Simulation summary

[r2SCAN+D3(BJ)] RbTaSI₄ [C2], lattice fixed to that of RbTaSBr₄: mean nearest-neighbour distance = 2.675 Å, mean first-shell distance ⟨R⟩ for the I site = 2.695 Å
[DFT (r2SCAN)] Ta₂Ge [I4/mmm], lattice fixed to that of Ta₂Sn: mean nearest-neighbour distance = 2.923 Å, average Ge-site bond length (10 nearest neighbors) = 2.944 Å
[DFT (r2SCAN)] ordered TiNiGe₀.₅Si₀.₅ [R3m], lattice fixed to that of Ti₂Pt₂GeSi: mean nearest-neighbour distance = 2.523 Å, average Ni-site bond length (8 nearest neighbors) = 2.558 Å
[DFT (r2SCAN)] Cd4Zn4S5Se3 [R3m], on the lattice of Mg4Zn4S5Se3: mean nearest-neighbour distance = 2.389 Å, average Cd-site bond length (4 nearest neighbors) = 2.516 Å
[DFT-PBEsol] Lu2Mn3NiSn4 [C222], on the lattice of Lu2Mn3NiGe4: mean nearest-neighbour distance = 2.479 Å, average Sn-site bond length (5 nearest neighbors) = 2.382 Å
[DFT (r2SCAN)] CuInSiSe₄ [I-4], lattice fixed to that of CuGaSiSe₄: mean nearest-neighbour distance = 2.331 Å, average In-site bond length (4 nearest neighbors) = 2.573 Å
[DFT (r2SCAN)] LuAlO₃ [P2₁/m], lattice fixed to that of ScAlO₃: mean nearest-neighbour distance = 1.833 Å, average Lu-site bond length (6 nearest neighbors) = 2.177 Å
[DFT (r2SCAN)] ordered MgS₀.₂Se₀.₈ [Immm], +3.6% [010] uniaxial strain, lateral dimensions fixed: mean nearest-neighbour distance = 2.683 Å, minimum first-shell coordination distance d_min of Se = 2.693 Å, longest Se bond length in the first coordination shell = 2.806 Å
[DFT (r2SCAN)] zinc-blende Si₀.₅Ge₀.₅, +2.4% shear, axes [001] and [110]: mean nearest-neighbour distance = 2.387 Å, minimum first-shell coordination distance d_min of Si = 2.387 Å, longest Si bond length in the first coordination shell = 2.415 Å
[DFT-PBEsol] AuInTe₄ [C2/m], +3% (001) biaxial strain, out-of-plane dimension fixed: mean nearest-neighbour distance = 2.809 Å, minimum first-shell coordination distance d_min of In = 2.959 Å, longest In bond length in the first coordination shell = 2.999 Å
[DFT-PBEsol] CaAl3Ge [Cm], on the lattice of CaGa3Ge: mean nearest-neighbour distance = 2.628 Å, mean first-shell distance ⟨R⟩ for the Al site = 2.866 Å
[DFT (r2SCAN)] BaTi₂N₃ [Immm], lattice fixed to that of CaTi₂N₃: mean nearest-neighbour distance = 2.058 Å, average Ba-site bond length (8 nearest neighbors) = 2.705 Å
[DFT (r2SCAN)] TiMo₂Si₂C₅ [R3m], +2% (0001) biaxial strain, out-of-plane dimension fixed: mean nearest-neighbour distance = 1.962 Å, minimum first-shell coordination distance d_min of Ti = 2.000 Å, longest Ti bond length in the first coordination shell = 2.134 Å
[DFT (r2SCAN)] CdSnSSe [R-3m], lattice fixed to that of PbSnSSe: mean nearest-neighbour distance = 2.954 Å, average Cd-site bond length (6 nearest neighbors) = 2.929 Å
[hybrid DFT (HSE06)] Sr₂PtO₄ [Cmmm], lattice fixed to that of Ca₂PtO₄: mean nearest-neighbour distance = 2.121 Å, average Sr-site bond length (6 nearest neighbors) = 2.357 Å
[DFT (r2SCAN)] HfNi3Zn4 [I4/mmm], on the lattice of HfTi3Zn4: mean nearest-neighbour distance = 2.780 Å, average Ni-site bond length (12 nearest neighbors) = 2.828 Å
[DFT (r2SCAN)] Mg₆ZnO₇ [I4/mmm], +2.4% (110) biaxial strain, out-of-plane dimension fixed: mean nearest-neighbour distance = 2.104 Å, minimum first-shell coordination distance d_min of Zn = 2.104 Å, longest Zn bond length in the first coordination shell = 2.188 Å
[DFT (r2SCAN)] Sr4NiPtCu2P4 [Imm2], +2% biaxial strain in the (001) plane, other dimensions held: mean nearest-neighbour distance = 2.604 Å, minimum first-shell coordination distance d_min of P = 2.222 Å, longest P bond length in the first coordination shell = 2.446 Å
[DFT (r2SCAN)] ordered PbGe₀.₆Si₀.₄ [R3m], lattice fixed to that of Sn₅Ge₃Si₂: mean nearest-neighbour distance = 2.677 Å, average Pb-site bond length (4 nearest neighbors) = 2.906 Å
[hybrid DFT (HSE06)] MgMn₂Se₂Te [Imm2], lattice fixed to that of MgZn₂Se₂Te: mean nearest-neighbour distance = 2.542 Å, average Mn-site bond length (4 nearest neighbors) = 2.561 Å
[DFT-PBEsol] AuAs [Cmcm], lattice fixed to that of AuSb: mean nearest-neighbour distance = 2.614 Å, average As-site bond length (5 nearest neighbors) = 2.739 Å
[DFT (r2SCAN)] Mg₆NiPtPd₄ [I4/mmm], +1.6% [001] uniaxial strain, lateral dimensions fixed: mean nearest-neighbour distance = 2.724 Å, minimum first-shell coordination distance d_min of Pt = 2.704 Å, longest Pt bond length in the first coordination shell = 3.011 Å
[DFT (r2SCAN)] Sr2CuZnO4 [P4/mmm], +2% biaxial strain in the (001) plane, other dimensions held: mean nearest-neighbour distance = 2.024 Å, minimum first-shell coordination distance d_min of Zn = 1.755 Å, longest Zn bond length in the first coordination shell = 1.755 Å
[DFT (r2SCAN)] CuAl7 [P-1], on the lattice of AgAl7: mean nearest-neighbour distance = 2.789 Å, average Cu-site bond length (12 nearest neighbors) = 2.823 Å